Calculated properties

hydroxylated monoclinic ZrO2(-111), with 4.5 bridging OH per nm², Br atom (bonded to Hf, and to Zr of the surface; accepting an H bond from O; one of 2 alike) of intact adsorbed HfBr4, coverage 0.75 per nm² by PBEsol ΔSCF on r2SCAN+rVV10 geometries (remark: not checked against measurements; a bond of the surface opens) => Br 3d5/2 binding energy shift relative to Br bonded to Hf in gas-phase HfBr4 -2.42 eV
clean (001) face of TiSi2 in the C54 structure, Br atom (bonded to 2 Ti of the surface) of adsorbed atomic Br, coverage 0.64 per nm² by PBEsol ΔSCF on r2SCAN+rVV10 geometries (remark: not checked against measurements; the thin slab distorts; the surface is metastable, as it has a lower form; includes a rearrangement of the slab; a bond of the surface opens) => BE(Br 3d5/2) + Φ(adsorbate-free surface) − BE(Br 3d5/2, Br bonded to H in HBr gas) -4.35 eV
Ru(0001) slab with an ordered (2×2) overlayer of O adatoms in threefold hcp positions (¼ monolayer), Br atom (in Br3Ti; bonded to Ti) of reacted TiBr4 (split into Br3Ti (on O and Ru) and Br (on Ru)), coverage 0.99 per nm² by RPBE ΔSCF on r2SCAN+rVV10 geometries (remark: not checked against measurements; other products may be lower) => BE(Br 3d5/2) + Φ(adsorbate-free surface) − BE(Br 3d5/2, Br bonded to Ti in TiBr4 gas) -2.61 eV